When a C54 titanium digermanide(100) slab (film 3.7 angstroms in thickness) is calculated with DFT-LDA, the average nearest-neighbour interatomic distance is 2.492 angstrom, the separation of the film's two opposite outermost atomic planes is 2.362 angstrom and the shortest interatomic distance is 2.425 angstrom. We ran SCAN on a nanosheet of molybdenum diselenide and found that its VBM depth below vacuum is 5.57 eV.